When PtCl2(CO)2 on the Si-terminated PtSi(011) surface (axes b < a < c) with a precoverage of 2.5 H per nm² (cell cross-section 1.58 nm^2) is calculated with rev-vdW-DF2 (remark: a pose with a barely broken bond is lower; an adsorbed state may be short-lived; it may split as it lands), the shortest bond from adsorbate Pt to surface Si is 2.44 Å, the shortest bond from adsorbate Pt to surface Pt is 2.78 Å, the shortest bond from adsorbate C to surface Si is 1.92 Å, the shortest bond from adsorbate Cl to surface Pt is 2.60 Å, the longest Pt-C bond length within the adsorbate is 2.08 Å and the longest C-O bond length within the adsorbate is 1.19 Å.